GdLa₄S₄Cl in C2/m, No. 12 | r2SCAN | formation energy -2.28 eV per atom
rhombohedral cesium lead fluoride | G₀W₀@r2SCAN (with r2SCAN's spin-orbit coupling added) | theoretical least direct gap by G0W0 with spin-orbit coupling 5.17 eV | theoretical excess of the least direct gap over the band gap by G0W0 with spin-orbit coupling 0.02 eV
Ti2Al in P63/mmc | r2SCAN | formation energy -0.34 eV per atom
tetragonal strontium titanate in I4/mcm, No. 140 | r2SCAN | density 5.11 g/cm³ | energy above competing phases -47 meV/atom | cohesive energy 6.45 eV/atom [experiment: SrTiO3 (Pm-3m): density 5.12 g/cm³ (293 K)]